At the RPBE level, carbon hopping between interstitial positions in MnP-type nickel monosilicide (#62) (path: the lowest for long-range travel along one line) (remark: a rival form or path lies close; not checked against measurements) shows a migration volume (positive if pressure raises the barrier) of 2.0 Å3, a strain derivative of the migration barrier for biaxial strain in the (001) plane (tensile positive) of -67 meV/% and a strain coefficient of the migration energy under uniaxial tension along [100] of -85 meV/%.
According to PBEsol, germanium hopping between interstitial positions in diamond (carbon) (path: the lowest for long-range travel, charge +2) (remark: a rival form or path lies close; the same calculation in r2SCAN missed its lab check) has a migration volume (positive if pressure raises the barrier) of -0.5 Å3, a minimum ∂Em/∂ε_biax over orientations, (001) plane, tensile strain positive of -5 meV/%, a strain derivative of the migration barrier for biaxial strain in the (001) plane (tensile positive), maximum over orientations of 64 meV/%, a smallest signed change in migration barrier per unit tensile strain over all orientations, uniaxial stress along [110] of -330 meV/% and an upper limit over orientations of the slope of hopping barrier versus tensile strain, uniaxial loading along [110] of 347 meV/%.
According to PBEsol, diffusion of zirconium-site silicon via zirconium vacancies in baddeleyite (zirconia) (path: the lowest for long-range travel within one plane, charge -4) (remark: a rival form or path lies close; not checked against measurements) has a migration volume (positive if pressure raises the barrier) of -16.5 Å3, a strain derivative of the migration barrier for biaxial strain in the (001) plane (tensile positive) of 144 meV/% and a strain coefficient of the migration energy under uniaxial tension along [100] of 27 meV/%.
At the r2SCAN level, chlorine hopping between interstitial positions in silicon (Si) (path: the lowest for long-range travel, charge +1) (remark: this method missed its lab check) shows a migration volume (positive if pressure raises the barrier) of 2.7 Å3, a minimum ∂Em/∂ε_biax over orientations, (001) plane, tensile strain positive of -59 meV/%, a strain derivative of the migration barrier for biaxial strain in the (001) plane (tensile positive), maximum over orientations of 56 meV/%, a smallest signed change in migration barrier per unit tensile strain over all orientations, uniaxial stress along [110] of -54 meV/% and an upper limit over orientations of the slope of hopping barrier versus tensile strain, uniaxial loading along [110] of 60 meV/%.